Computed values

Crystal & System & Theory & Remark & Oxygen-17 isotropic hyperfine coupling (HFC) [MHz] & ¹⁷O hyperfine coupling A$_{xx}$ (smallest-magnitude principal value) [MHz] & Intermediate-magnitude principal component of the oxygen-17 hyperfine interaction [MHz] & ¹⁷O hyperfine coupling A$_{zz}$ (largest-magnitude principal value) [MHz] \\
\hline
InGaZnO$_4$ quenched into the amorphous state at 270 K ps⁻¹ & O atom (neighbours Ga at 1.87 Å (which has 4 O), Zn at 1.94 Å (3 O), In at 2.11 Å (4 O); 2.48 Å from the defect) at an O vacancy holding one H (charge 0; as H on metal; the missing O was bonded to 2 In and 2 Zn; nearest metals Zn at 1.7 Å, Zn at 1.7 Å, In at 2.7 Å, Ga at 3.0 Å and In at 3.2 Å) & r2SCAN & not checked against measurements; a learned potential made the glass; the structure isn't a minimum in HSE06; it may ionize in a larger cell; this form is never the stable one in HSE06 & -49.0 & -36.5 & -36.8 & -73.7 \\
amorphous oxide with a metal composition of In:Ga:Zn = 1:2:1 & O atom (neighbours Ga at 1.85 Å (which has 4 O), In at 2.12 Å (6 O), In at 2.13 Å (3 O); 3.08 Å from the defect) at an O vacancy (charge +1; the missing O was bonded to 1 In and 2 Ga; nearest metals In at 1.7 Å, Ga at 2.0 Å, Ga at 2.0 Å, Ga at 3.6 Å and Ga at 3.8 Å) & r2SCAN & not checked against measurements; a learned potential made the glass; this form is never the stable one in HSE06 & -32.5 & -22.1 & -22.3 & -53.2 \\